Computed values

## CuIn2AsSe2 (I-4m2, #119), (100) surface, thickness t = 6.3 Å
AM05 results
remark: doubtful: it includes the strain energy of another functional's geometry
surface energy σ: 0.5 J m-2

## SrCu2AsSb (P4/nmm, #129), (100) surface, thickness t = 8.8 Å
HSEsol results
remark: doubtful: it includes the strain energy of another functional's geometry
surface energy σ: 0.8 J m-2